Formula, Symmetry, Functional, Result, experiment
CrO2, "P-31m, no. 162", r2SCAN+U, volumetric mass density 4.97 g/cm^3; energy relative to competing phases 85 meV/atom; total density of states (TDOS) at E_F 0.22 per eV per atom, CrO2 (P42/mnm): density 4.9 g/cm³
Si2B2O7, "Pmn21, no. 31", DFT-r2SCAN, volumetric mass density 2.55 g/cm^3; energy relative to competing phases 94 meV/atom; crystal binding energy relative to isolated atoms 6.46 eV per atom, -
ordered Ta0.5Nb2.5Sn, "P4/mmm, no. 123", DFT-r2SCAN, volumetric mass density 9.74 g/cm^3; energy relative to competing phases 67 meV/atom; crystal binding energy relative to isolated atoms 5.97 eV per atom; total density of states (TDOS) at E_F 0.71 per eV per atom, -
Ba10HgPtV6O24, "P3, no. 143", r2SCAN+U, volumetric mass density 5.34 g/cm^3, -
Cs2Al7Sb5, "P-4m2, no. 115", DFT-HSE06, volumetric mass density 3.95 g/cm^3; energy relative to competing phases 102 meV/atom, -
ordered Hg0.125Cd0.875Te, "F-43m, no. 216", r2SCAN+rVV10, volumetric mass density 6.02 g/cm^3; energy relative to competing phases 2 meV/atom; crystal binding energy relative to isolated atoms 2.35 eV per atom, -
TiVB2, P21/m, DFT-r2SCAN, volumetric mass density 5.14 g/cm^3; crystal binding energy relative to isolated atoms 6.33 eV per atom; total density of states (TDOS) at E_F 0.464 per eV per atom, -
Pr2Dy2Bi2O8BrCl, P4mm, DFT-HSE06, volumetric mass density 7.33 g/cm^3; energy relative to competing phases 45 meV/atom, -
Fe5Ni3, "Cmmm, no. 65", DFT-r2SCAN, volumetric mass density 8.26 g/cm^3; energy relative to competing phases 37 meV/atom; crystal binding energy relative to isolated atoms 4.71 eV per atom; total density of states (TDOS) at E_F 0.65 per eV per atom, -
Ra2Pd2Au, "Cmmm, no. 65", DFT-r2SCAN, volumetric mass density 9.79 g/cm^3; energy relative to competing phases 27 meV/atom; crystal binding energy relative to isolated atoms 3.47 eV per atom; total density of states (TDOS) at E_F 0.40 per eV per atom, -
KBa11Ru3OsH24O3F, "Pm, no. 6", DFT-r2SCAN, volumetric mass density 5.51 g/cm^3; energy relative to competing phases 42 meV/atom, -
Tm2Zr5Nb, "Amm2, no. 38", DFT-r2SCAN, volumetric mass density 7.68 g/cm^3; energy relative to competing phases 97 meV/atom; total density of states (TDOS) at E_F 0.72 per eV per atom, -
ZnTe, P4/nmm, r2SCAN+rVV10, volumetric mass density 5.82 g/cm^3; crystal binding energy relative to isolated atoms 2.49 eV per atom, "ZnTe (F-43m): cohesive energy 107 kcal/mol; ZnTe (zincblende, F-43m): density 5.636 g/cm³"
NaFe4P12, "Im-3, no. 204", DFT-r2SCAN, volumetric mass density 4.34 g/cm^3; energy relative to competing phases 52 meV/atom; crystal binding energy relative to isolated atoms 3.91 eV per atom; total density of states (TDOS) at E_F 0.29 per eV per atom, -
Rb8Au2O, Cmmm, DFT-r2SCAN, volumetric mass density 3.19 g/cm^3; crystal binding energy relative to isolated atoms 1.84 eV per atom; total density of states (TDOS) at E_F 0.302 per eV per atom, -
LaBiSb, "I4/mmm, no. 139", r2SCAN+rVV10, volumetric mass density 8.10 g/cm^3; energy relative to competing phases 149 meV/atom; crystal binding energy relative to isolated atoms 4.05 eV per atom; total density of states (TDOS) at E_F 0.52 per eV per atom, -
LaTaO4, P21/c, DFT-r2SCAN, volumetric mass density 7.75 g/cm^3, -
SrCrO4, "I41/a, no. 88", DFT-r2SCAN, volumetric mass density 4.08 g/cm^3; energy relative to competing phases 14 meV/atom; crystal binding energy relative to isolated atoms 5.31 eV per atom, SrCrO4 (P21/c): density 3.75 g/cm³ (powder)
Rb2SnTe4, "C2/m, no. 12", r2SCAN+rVV10, volumetric mass density 4.47 g/cm^3; energy relative to competing phases 67 meV/atom; crystal binding energy relative to isolated atoms 2.84 eV per atom, -
VOF3, P-421m, r2SCAN+U+rVV10, volumetric mass density 3.36 g/cm^3; energy relative to competing phases 8 meV/atom, "VOF3 (phase not stated): density 2.459 g/cm³ (293 K, pycnometry)"
CaSn2O5, "Cmcm, no. 63", DFT-r2SCAN, volumetric mass density 5.20 g/cm^3; energy relative to competing phases 96 meV/atom; crystal binding energy relative to isolated atoms 4.99 eV per atom, -
KMoO3, "Pm-3m, no. 221", DFT-r2SCAN, volumetric mass density 5.06 g/cm^3; energy relative to competing phases -1 meV/atom; crystal binding energy relative to isolated atoms 5.23 eV per atom; total density of states (TDOS) at E_F 0.21 per eV per atom, -
CsTaW2N6, "I41/a, no. 88", DFT-r2SCAN, volumetric mass density 5.90 g/cm^3; energy relative to competing phases 41 meV/atom; crystal binding energy relative to isolated atoms 6.03 eV per atom, -
Li5CaLaTe2, "P4/nmm, no. 129", DFT-r2SCAN, volumetric mass density 3.29 g/cm^3; energy relative to competing phases 71 meV/atom; crystal binding energy relative to isolated atoms 2.81 eV per atom; total density of states (TDOS) at E_F 0.42 per eV per atom, -
HfB2O5, "P4/nbm, no. 125", DFT-r2SCAN, volumetric mass density 5.83 g/cm^3; energy relative to competing phases 13 meV/atom; crystal binding energy relative to isolated atoms 7.13 eV per atom, -
Co3Ga3O8, "R-3m, no. 166", DFT-r2SCAN, volumetric mass density 6.04 g/cm^3; energy relative to competing phases 8 meV/atom; crystal binding energy relative to isolated atoms 4.96 eV per atom, -
Co3NiB4, Pm, DFT-r2SCAN, volumetric mass density 7.56 g/cm^3; energy relative to competing phases 6 meV/atom; crystal binding energy relative to isolated atoms 5.73 eV per atom; total density of states (TDOS) at E_F 0.37 per eV per atom, -
VCrB8, "P2/m, no. 10", r2SCAN+rVV10, volumetric mass density 4.19 g/cm^3; energy relative to competing phases 77 meV/atom; crystal binding energy relative to isolated atoms 6.21 eV per atom; total density of states (TDOS) at E_F 0.21 per eV per atom, -
Th2Bi3Te, "P4mm, no. 99", r2SCAN+rVV10, volumetric mass density 10.70 g/cm^3; energy relative to competing phases -27 meV/atom; crystal binding energy relative to isolated atoms 4.68 eV per atom; total density of states (TDOS) at E_F 0.31 per eV per atom, -
Al7O3(PO4)5, "P1, no. 1", DFT-r2SCAN, volumetric mass density 2.49 g/cm^3; energy relative to competing phases 39 meV/atom; crystal binding energy relative to isolated atoms 5.95 eV per atom, -
C14 Laves phase DyRe2, -, DFT-r2SCAN, volumetric mass density 16.04 g/cm^3; energy relative to competing phases -197 meV/atom; total density of states (TDOS) at E_F 0.72 per eV per atom, -
Li4B3C5, "Pmm2, no. 25", DFT-PBEsol, volumetric mass density 2.29 g/cm^3; energy relative to competing phases 19 meV/atom; total density of states (TDOS) at E_F 0.07 per eV per atom, -